Simulation summary

Formula  Symmetry  Method  Calculated E_gap [eV]
ordered Mg0.5Hg0.5S  #26  DFT-HSE06  2.1